1. zinc-blende SiGe (F-43m, cubic), Fᵢ, an ordered alloy, charge -1, atom: Si with 4 Ge at 2.39 to 2.42 Å and 1 F at 2.52 Å, 2.5 Å from the defect: DFT-r2SCAN ground-state partial charge on silicon from Bader analysis 0.44 e, defect-induced change in the Bader charge on silicon 0.09 e
2. amorphous SiO2 with 4.1 OH per nm², reaction O-H* + (O)2Al(OiPr)* → (O)3Al* + iPrOH (later ligand exchange; following O-H* + AlMe2(OiPr) → O-AlMe(OiPr)* + CH4 and then O-H* + O-AlMe(OiPr)* → (O)2Al(OiPr)* + CH4; the grafted Al is bonded to two O, one OH and one Si of the surface), 1.45 nm² cell: transition-state theory on rev-vdW-DF2//r2SCAN+rVV10 (remark: r2SCAN+rVV10 missed its lab check on barriers; one patch of a glass that a learned potential made; the products lie above the transition state) log10(k/s⁻¹) at 100 °C 8.4, log10(k/s⁻¹) at 200 °C 9.1, log10(k/s⁻¹) at 300 °C 9.6, log10(k/s⁻¹) at 400 °C 10.0
3. B3 AlP, F_P, charge +2, F relaxed off the site, no free-carrier scattering, 1e20 defects/cm³, 300 K, relaxation-time approximation: r2SCAN + T-matrix and Boltzmann transport (remark: this method missed its lab check on dopants that give free carriers; the defect's scattering is probably a little low) frequency up to which the spectral thermal conductivity integrates to 50% of κ_lat 2.1 THz, phonon mean free path Λ corresponding to a normalized cumulative thermal conductivity of 50% 280 nm
4. LiNbO₃ (R3c, rhombohedral), LiNbO3-type structure, in tension along [2-1-10], other stresses relaxed: DFT-r2SCAN (remark: this method missed its lab check) ideal tensile strength (first maximum of the true stress) 10.4 GPa, ratio of theoretical strength to Young's modulus (σ_th/E) 0.059
5. F_O in amorphous In-Ga-Zn-O (In:Ga:Zn = 5:1:6), at an O site originally bonded to Ga at 1.87 Å, Zn at 2.02 Å, Zn at 2.10 Å, Zn at 2.14 Å, Fermi level at the conduction band minimum, against ½F2 and ½O2: DFT-r2SCAN (remark: a learned potential made the glass; not checked against measurements; one site in one model; may include the glass's own relaxation; in a larger cell the conduction band may take its electrons) formation energy in charge state -1 0.07 eV
6. substrate-free TiO₂ film (tetragonal rutile, P42/mnm) with (110) orientation and 6 layers of cations, 2×1 cell, bare: r2SCAN+rVV10 (remark: not checked against measurements) surface stress f along the 5.90 Å cell axis (f > 0 for tension) 1.55 N/m, transverse surface stress (90° to the 5.90 Å cell axis, tensile > 0) 2.40 N/m, absolute in-plane shear surface stress parallel to the 5.90 Å cell edge 0.01 N/m
7. amorphous InGaZnO₄, Zn atom (neighbours O at 1.96, 1.96 and 1.99 Å; H at 1.60 Å; nearest metal Ga at 2.91 Å; 1.6 Å from the defect) at an O vacancy holding two H (charge 0; as two H on metals; the missing O was bonded to 3 In and 1 Zn; nearest metals Zn at 1.9 Å, In at 2.2 Å, In at 2.2 Å, In at 2.3 Å and Zn at 3.0 Å): r2SCAN ΔSCF (remark: not checked against measurements; a learned potential made the glass) Zn 2p chemical shift in binding energy, referenced to the average of all Zn sites in the defect-free film 0.41 eV
8. first transition state for cleavage of the Ge–Si bond in the SiGe cluster model Ge(SiH₃)(OH)₂-SiH₃ by HF₂⁻ in aqueous solution, no further explicit waters, etchant at 1 mol/L, associative path; at this point: Ge-F forms: ωB97M-V/SMD//B3LYP-D4 Wiberg bond index of the Ge–Si bond to the leaving group 0.93, IAO charge on the central Ge atom 0.86 e, leaving-silicon IAO charge 0.41 e, Wiberg bond order (WBO) of the forming germanium–fluorine bond 0.08
9. bare Ir(111), surface Ir atom (bonded to 9 Ir, and to Cl of the adsorbate; 0.1 Å above the adsorbate-free surface's top heavy atom; one of 3 alike) beside intact adsorbed SiHCl3, coverage 0.98 per nm²: r2SCAN ΔSCF on r2SCAN+rVV10 geometries (remark: its lab check passed, but had no case like this; partly dissociated, with a bond stretched by over 18%; at best metastable, as a reacted form is lower) Ir 4f7/2 core-electron binding energy (CEBE) from E_F on a scale anchored to one measured line 60.60 eV, Ir 4f7/2 chemical shift referenced to the substrate's own Ir 4f7/2 line -0.21 eV, initial-state component of the Ir 4f7/2 binding energy shift with respect to the substrate line -0.26 eV, final-state relaxation term in BE(Ir 4f7/2) − BE(substrate Ir 4f7/2) 0.05 eV
10. gas-phase addition of SiH₄ to MoO₂Br₂ to form Mo(SiH₃O)(OH)Br₂: CCSD(T)//ωB97X-D3(BJ) (remark: not checked against measurements) enthalpy of reaction at 298 K -43.0 kJ/mol
11. a-In-Zn-O (cation ratio In:Zn = 1:5), In atom (bonded to 5 O; 3.74 Å from the defect) at an O vacancy holding two H (charge +2; as one H on metal and a hydroxyl; the missing O was bonded to 1 In and 3 Zn; nearest metals Zn at 1.9 Å, Zn at 2.2 Å, In at 2.3 Å, Zn at 2.8 Å and Zn at 3.1 Å): HSE06 on r2SCAN geometries (remark: such values missed their lab check, which had only other elements; a learned potential made the glass) C_Q(¹¹⁵In) 260 MHz
12. chlorine incorporated at one Si lattice site 0.5 Å beneath the Si-terminated (112) surface of WSi₂ (tetragonal), Cl relaxes off the site: BEEF-vdW on rescaled rev-vdW-DF2 geometries (remark: the same calculation in rev-vdW-DF2 missed its lab check on pure metals; a whole plane shifted sideways, so it may depend on the slab's size; metastable, as the impurity lies lower away from the site) substitution energy of Cl for Si (Cl referenced to gas-phase HCl minus ½ H₂, Si to solid Si) -0.25 eV, E_segr from a like site at 4.4 Å depth to this site (negative if exothermic) -4.53 eV
13. BuOH adsorbed on hydroxylated monoclinic HfO2(-111), with 2.3 terminal OH and 2.3 bridging OH per nm², coverage 0.76 per nm², intact: HSE06-D3//r2SCAN+rVV10 (remark: not checked against measurements) electronic adsorption energy ΔE_ads, exothermic negative -1.58 eV
14. isolated slab with 4 metal-atom layers built from bulk ferroelectric Pca21 ZrO₂ in the (001) orientation, polar axis c, with 1 × (OH⁻ added on the positive face and H⁺ added on the negative face) per 27 Å² cell: r2SCAN+rVV10 (remark: not checked against measurements) surface stress f along the 5.06 Å cell axis (f > 0 for tension) 1.79 N/m, transverse surface stress (90° to the 5.06 Å cell axis, tensile > 0) -0.48 N/m, absolute in-plane shear surface stress parallel to the 5.06 Å cell edge 2.37 N/m
15. adsorbate-free Y₂O₃(111) (bixbyite), reaction Y(acac)2* + Hacac(g) → Y(acac)3* + H* (on O) at a top Y atom (originally bonded to 5 O), 1.94 nm² cell: r2SCAN+rVV10 (remark: not checked against measurements; a state may be metastable) reaction energy of ligand uptake -2.16 eV
16. reaction Rh(MeCp)(chd)* + O* → Rh(chd)* + cyclo[C(CH3)(O)CHCHCHCH]* on Rh(111), chd: 1,3-cyclohexadiene: RPBE//rev-vdW-DF2 (remark: this method puts whole depositions too far uphill) reaction energy for separately adsorbed reactants and products -0.84 eV